{"formula": "V3W5", "sg": "Im-3m", "xc": "MS-B86bl", "near-Fermi-level density of states (DOS, window half-width ≈ 0.2 eV) [states/eV per atom]": 0.546}